Simulation summary

We ran ωB97X-D3(BJ) on gaseous W(CO)5(PH3)⁻ (doublet, in loosely held pieces, anion of: pentacarbonyl(phosphine)tungsten) and found that its shortest tungsten–carbon distance is 1.951 Å and its distance between the tungsten and phosphorus atoms is 3.948 Å.
We ran HSE06 hybrid DFT on the La–F complex (La_Zr–F_O) in zircon-type ZrSiO₄ (charge +1, spin 1/2, about C1 symmetry, nucleus: Zr with 8 O at 2.05 to 2.31 Å, 2.11 Å from the atom with the most spin) (remark: the defect's images may have set the spin's place; the isotropic part lacks core polarization) and found that its b(⁹¹Zr) (axial hf coupling, A∥ = a + 2b) is 0.47 MHz.
When the In–In complex (In_Si–In_Si) in c-Si (energetically preferred configuration in each charge state) is calculated with r2SCAN meta-GGA, the relaxation volume ΔV_rel of the 0 charge state is 22.6 Å3, the dE_f/dε for biaxial strain in the (001) plane, tension positive, q = 0 is -173 meV/%, the dE_f/dε for uniaxial stress ∥ [110] (ε > 0 in tension, q = 0, min. over orientations) is -137 meV/% and the highest slope of formation energy vs. tensile strain among defect orientations, uniaxial stress along [110], charge 0 is -25 meV/%.
When acid-promoted hydrolysis of the Sn–N linkage in SnF₃-NHSn(OH)₃, a molecular model of surface-oxidised tin nitride, by H₃O⁺ in the aqueous phase (3 more waters included explicitly, 1 mol dm⁻³ etchant, proceeds by hydrolysis) is calculated with ωB97M-V/SMD//B3LYP-D4 (remark: this method missed its lab check; the change with temperature is unreliable; the metal has fewer neighbors than in many solids, so may react far more easily than its film; the metal may hold too few waters; ωB97M-V's barriers on metals are below measured ones; forms with a further bridge, which can be much lower, were left out), the largest free energy barrier at 80 °C measured from the reactants or any preceding minimum is 89.7 kJ mol⁻¹, the common logarithm of the transition-state theory (TST) rate per bond per second in 1 molar etchant at 80 °C is -0.4, the largest free energy barrier at 160 °C measured from the reactants or any preceding minimum is 90.2 kJ mol⁻¹ and the common logarithm of the transition-state theory (TST) rate per bond per second in 1 molar etchant at 160 °C is 2.1.
We ran DFT (PBEsol) on the band of the antisymmetric C-H stretch of CH3 bonded to N (2 modes per cell) at the reacting site before the step SiMe3* → SiMe2* + Me* (earlier: SiMe3(NMe2) dissociates at its bond to NMe2) on bare (0001)-oriented Ru (supercell cross-section 1.0 nm²) (remark: such values missed their lab check in r2SCAN+rVV10) and found that its intensity-weighted band center in the harmonic approximation is 2947 cm^-1.
When a surface Ir atom (bonded to 9 Ir, and to 2 O of the adsorbate; 0.1 Å above the adsorbate-free surface's top heavy atom) beside the adsorbed product of the step O2 → O* + O* (O2 dissociates at its O-O bond) on adsorbate-free Ir (111) facet (surface coverage 0.98 nm⁻²) is calculated with PBEsol ΔSCF on r²SCAN+rVV10 geometries (remark: the product may have lower forms), the Ir 4f7/2 BE (vs. EF, one-point calibration to experiment) is 60.83 eV and the Ir 4f7/2 BE shift from the substrate signal is 0.03 eV.
When the scission of the Si–O bond in the borosilicate glass model cluster Si(OH)₃-OB(OH)₂ by aqueous H₂F₃⁻ (associative attack at 1 molar etchant, with 3 more water molecules included explicitly) is calculated with PBE0-D3(BJ)/SMD//B3LYP-D4 (remark: this method missed its lab check), the reactant-complex free energy at 25 °C, referenced to the free reactants is 0.5 kJ mol⁻¹, the ΔG of TS1 for Si-F bond formation at 25 °C with respect to the separate reactants is 39.6 kJ mol⁻¹, the ΔG(separated reactants → intermediate adduct) at 25 °C is 22.5 kJ mol⁻¹, the free energy of the second transition state (Si–O bond breaking and 2 hydrogen transfers) with respect to the isolated reactants at 25 °C is 34.0 kJ mol⁻¹ and the relative Gibbs energy of the post-reaction complex (25 °C, separated reactants as zero) is -14.0 kJ mol⁻¹.
When a threefold-coordinated Ge with two Si and one Ge neighbours and an unpaired dangling bond, near SiO₂ on relaxed Si₀.₅Ge₀.₅(001) (1.4 Å into the Si0.5Ge0.5 from interface 1, total charge 0, reaction: Ge-Cl + H2O → Ge-OH + HCl) is calculated with RPBE (remark: one path at one site in one model; an end point may not be fully relaxed; more than one step, with one saddle converged; not checked against measurements), the forward barrier height is 0.87 eV.
When grain-boundary diffusion of H along the Σ11 (113)[11̄0] symmetric tilt boundary of fcc Au is calculated with RPBE (remark: the same calculation in r2SCAN missed its lab check), the energy of substitutional H relative to the lowest-energy H configuration there is 0.22 eV and the energy of the H interstitial relative to the lowest-energy H configuration there is 0.00 eV.
When the etch step (*N)(*O)2Si(OH) + H2O(g) + H2O(g) → (*N)(*O)Si(OH)2 + *OH + H2O(g) (H2O breaking the Si-O back bond, with a second H2O as the proton's relay) on amorphous Si₂N₂O surface with 1.7 NH₂/nm², 3.4 OH/nm² and 3.4 NH/nm² (reaction site: Si, initial bonds to O: 1.62, 1.63 and 1.63 Å, to N: 1.71 Å, bond broken: 1.63 Å, cell area: 1.18 nm²) is calculated with r²SCAN+rVV10 (remark: not checked against measurements; one patch of a glass that a learned potential made; one site of one small amorphous model; the surface is metastable, as it has a lower form), the co-adsorption energy of the two reactant molecules (negative if bound) is -1.61 eV and the reaction energy ΔE at the most favourable site found (isolated reactants to isolated products) is -0.34 eV.
When the Mg–Mg complex (Mg_Al–Mg_Al) in wurtzite AlN (charge +1, spin 3/2, about C1 symmetry, nucleus: Al with 4 N at 1.87 to 1.90 Å, 3.75 Å from the atom with the most spin) is calculated with PBEsol on HSE06 geometries (remark: not a gapped ground state in this method; the isotropic part lacks core polarization), the ²⁷Al isotropic hyperfine coupling constant is -6.07 MHz and the ²⁷Al anisotropic hyperfine constant b (A∥ = a + 2b) is 0.26 MHz.
When OH(a) → H(a) + O(a) on the Rh(211) surface predosed with carbon to a coverage of 7.5 atoms/nm² (cell cross-section 1.07 nm^2) is calculated with harmonic transition-state theory on rev-vdW-DF2 (remark: this method missed its lab check on clean surfaces' barriers; the surface itself rearranges; the search may have missed a lower arrangement of the layer; may include a further rebuilding of the surface), the log10 k_fwd (s⁻¹) at 200 °C is 1.4, the log10 k_fwd (s⁻¹) at 300 °C is 3.4, the log10 k_fwd (s⁻¹) at 400 °C is 4.8 and the log10 of the reverse rate constant in s⁻¹ at 300 °C, per site at unit coverages is 3.6.